Computed values

r²SCAN predicts that Fe9C (space group P63mc) has a formation energy of 0.16 eV/atom.

r²SCAN predicts that Ga₃LaO₃ (space group P2₁/m, No. 11) has a formation energy of -1.96 eV/atom.

r²SCAN predicts that OZn has a formation energy of -1.64 eV/atom. Measurements on OZn (P63mc) find a formation enthalpy of -1.805 eV/atom (zincite, 298 K).

r²SCAN gives BeSiAsP (space group Cc) a formation energy of -0.37 eV/atom.

r²SCAN predicts that Ti5VCrBi (space group Amm2) has a formation energy of -0.03 eV/atom.

r²SCAN+rVV10 gives KPPb (space group P6₃mc, No. 186) a formation energy of -0.39 eV/atom.

r²SCAN predicts that AuBGe₂O₆ (space group P1̄, No. 2) has a formation energy of -1.67 eV/atom.

r²SCAN+rVV10 predicts that Y2FeS5 (space group P21/c) has a formation energy of -1.63 eV/atom.

r²SCAN+U gives Ba₂CrFeO₅ (space group Ima2, No. 46) a formation energy of -2.54 eV/atom.

r²SCAN predicts that Al₂Se₄Zn (space group P4̄2c, No. 112) has a formation energy of -0.90 eV/atom.

r²SCAN predicts that As₂MoNb (space group P2₁/m, No. 11) has a formation energy of -0.49 eV/atom.

r²SCAN+U predicts that Cu₂O₃Pb (space group C2/c, No. 15) has a formation energy of -0.95 eV/atom.